First-principles data

r2SCAN+rVV10 predicts that a-Ga–As–Se (17 at.% Ga, 24 at.% As and 59 at.% Se) (remark: a learned potential made the glass) has a density of 4.487 g/cm³, a Young's modulus of 19.7 GPa, a mean coordination of 2.75, a mean bond length of 2.424 Å and a formation energy of -0.267 eV/atom.

r2SCAN+rVV10 gives amorphous Bi57Nb25Ga18 oxide (remark: a learned potential made the glass) a density of 7.097 g/cm³, a Young's modulus of 56.7 GPa, a mean coordination of the cations of 5.31, a mean bond length of 2.147 Å and a formation energy of -1.93 eV/atom.

r2SCAN+D3 gives a-Ge–Si–Te–Se (35 at.% Ge, 15 at.% Si, 11 at.% Te and 39 at.% Se) (remark: a learned potential made the glass) a formation energy of -0.115 eV/atom.

r2SCAN+rVV10 predicts that a-Si-O-N (N/(N+O) = 0.53) (remark: a learned potential made the glass) has a density of 2.767 g/cm³, a Young's modulus of 173 GPa, a mean coordination of the cations of 4.00, a mean bond length of 1.697 Å and a formation energy of -1.85 eV/atom.

r2SCAN+rVV10 predicts that a-ZrLaTiOx (Zr:La:Ti = 54:27:19) (remark: a learned potential made the glass) has a density of 5.417 g/cm³, a Young's modulus of 110 GPa, a mean coordination of the cations of 6.46, a mean bond length of 2.221 Å and a formation energy of -3.65 eV/atom.

r2SCAN+rVV10 gives a-Zr-Al-Hf-Y-O-N (cation ratio Zr:Al:Hf:Y = 47:31:11:11, N/(N+O) = 0.12) (remark: a learned potential made the glass) a density of 5.421 g/cm³, a Young's modulus of 135 GPa, a mean coordination of the cations of 5.78, a mean bond length of 2.082 Å and a formation energy of -3.30 eV/atom.

DFT (r2SCAN) gives amorphous Zr56Ni44 (remark: a learned potential made the glass) a density of 7.365 g/cm³, a mean coordination of 12.2, a mean bond length of 2.912 Å and a formation energy of -0.269 eV/atom.

r2SCAN+rVV10 predicts that a-Ga–Sb–Te (17 at.% Ga, 32 at.% Sb and 51 at.% Te) (remark: a learned potential made the glass) has a density of 5.703 g/cm³, a Young's modulus of 25.4 GPa, a mean coordination of 2.92, a mean bond length of 2.783 Å and a formation energy of -0.106 eV/atom.

DFT (r2SCAN) predicts that a-Ge–Si–Se–S (15 at.% Ge, 24 at.% Si, 51 at.% Se and 10 at.% S) (remark: a learned potential made the glass) has a static dielectric constant of 8.44.

DFT (r2SCAN) gives amorphous zirconium silicon oxide (Zr₀.₅₂Si₀.₄₈O₂) (remark: a learned potential made the glass) a static dielectric constant of 11.5.

r2SCAN+rVV10 predicts that amorphous silicon sodium oxide (Na/(Si+Na) = 0.24) (remark: a learned potential made the glass) has a density of 2.319 g/cm³, a Young's modulus of 59.9 GPa, a mean coordination of the cations of 4.25, a mean bond length of 1.850 Å and a formation energy of -2.87 eV/atom.

r2SCAN+rVV10 gives a-AlSnInOx (Al:Sn:In = 40:34:26) (remark: a learned potential made the glass) a density of 5.586 g/cm³, a Young's modulus of 130 GPa, a mean coordination of the cations of 5.39, a mean bond length of 2.005 Å and a formation energy of -2.30 eV/atom.